Crystal	Space group	System	Method	Remark	Result	expt.
tetragonal SrTiO3	I4/mcm	Te substituting for Ti, 1 in 8	GGA-PBEsol	-	ΔE_sub 8.02 eV	-
Pt8CoAuZn6	Cmmm	-	PBEsol+DMFT	-	calculated band gap 0.00 eV	-
Al5NbRu6	Immm	(001) surface, slab thickness = 6.4 Å	r2SCAN+SOC	doubtful: it includes the strain energy of another functional's geometry	surface energy 2.43 J/m²	-
Nb2Pt5Ta2	Immm	-	vdW-DF-cx	-	mean density of states in a window of roughly ±0.4 eV centred on EF 0.912 states/eV per atom	-
HfMgPdZr	P4mm	(110) surface, slab thickness = 6.9 Å	HSE06	-	mean density of states in a window of roughly ±0.2 eV centred on EF 0.666 states/eV per atom	-
Cu2NiSn4	C2/m	(001) surface, slab thickness = 5.1 Å	r²SCAN	doubtful	vacuum work function 4.38 eV	-
OP4Sc5	I4	substitutional vanadium on the Sc site (13-fold site), on 1 of 15 sublattice sites	SOGGA11	doubtful: it includes the strain energy of another functional's geometry	ΔE_sub 2.33 eV	-
GeO14Sc4Si3	R-3m	-	r²SCAN	-	formation energy per atom -3.26 eV/atom	-
Ti2W3	R-3m	-	TM	-	calculated band gap 0.00 eV	-
GeNdNi2Sb	P4/nmm	-	GGA-PBEsol	-	magnetization M 0.67 μB/atom	-
A-type terbium(III) oxide	-	-	PBEsol+SOC	-	mean density of states in a window of roughly ±0.2 eV centred on EF 2.403 states/eV per atom; max. atomic spin moment ms 5.749 Bohr magnetons; largest absolute orbital contribution to an atom's magnetic moment 1.708 Bohr magnetons	-
Au3Cu2Ge	P4/mmm	-	r2SCAN+SOC	-	mean density of states in a window of roughly ±0.2 eV centred on EF 0.308 states/eV per atom	-
Cr6Ge5NbSn	P-6m2	-	MACE-MPA-0 (machine-learned potential)	-	Hill shear modulus 62.63 GPa; isotropic Young's modulus in the Voigt–Reuss–Hill (VRH) scheme 164.8 GPa; highest Γ-point phonon frequency of the simulation cell 253.1 cm⁻¹; Poisson's ratio (Voigt–Reuss–Hill average) 0.316; longitudinal sound speed in the polycrystalline material 5.459 km/s; speed of sound (shear waves, polycrystal) 2.832 km/s	-
zinc sulfide (ZnS)	P3m1	substitutional Mg on the Zn site (site 5 of 8), on 1 of 24 sublattice sites	r²SCAN	-	calculated max. energy gap near EF 2.768 eV; calculated energy gap between occupied and unoccupied states 2.768 eV	undoped ZnS (phase not stated): band gap = 3.66 eV (300 K)
MgPb3S8Sn3Zn	Cm	-	GGA-PBEsol	doubtful: the cell and its end members may not have kept one structure	formation energy referenced to the Cm phases of Pb3Mg2Sn3S8 and Pb3Zn2Sn3S8 17.12 meV/atom	-
CuMgScZn	F-43m	neutral antisite Zn on the Cu sublattice, 32-atom supercell, elemental reference states	r²SCAN	-	E_form -0.26 eV	-
AgAuPtZn	P4mm	(110) surface, slab thickness = 8.1 Å	PET-MAD-S 1.6 (machine-learned potential)	-	surface energy 1.30 J/m²	-
Pd2Pt9Ti	P4/mmm	substitutional Cd on the Pd site, on 1 of 4 sublattice sites	r2SCAN+SOC	doubtful: it includes the strain energy of another functional's geometry	ΔE_sub -0.67 eV	-
In5Ga3TeSe7	Pm	neutral Se vacancy (site 3 of 7), 32-atom cell, from the pure elements	vdW-DF2	doubtful: it includes the strain energy of another functional's geometry	E_form 1.31 eV	-
Hg2ZnTe3	P3m1	In substituting for Hg (site 1 of 2), 1 in 8	HSE06	doubtful: it includes the strain energy of another functional's geometry	ΔE_sub 0.36 eV	-
BaCaZn	-	(100) film, ~14 Å thick, indexed on the ordered crystal's axes	GGA-PBEsol	-	mean density of states in a window of roughly ±0.2 eV centred on EF 1.004 states/eV per atom	-
Y2CS	R-3m	neutral S vacancy, 28-atom cell	r2SCAN+rVV10	-	calculated max. energy gap near EF 0.399 eV; calculated energy gap between occupied and unoccupied states 0.024 eV	-
AuBa2N	R-3m	(11-20) surface, slab thickness = 14.0 Å	GGA-PBEsol	-	CBM depth below vacuum 2.20 eV	-
Ga12TiY3	P4/mmm	neutral antisite Ti on the Y sublattice (site 1 of 2), supercell size: 32 atoms	r²SCAN	-	average outward relaxation of the first-neighbor shell around the defect -0.092 Å; maximum change in position of a host atom 0.141 Å	-